* A15 PtTi3: r2SCAN-L average DOS within approximately ±0.4 eV of the Fermi level 1.263 states/eV per atom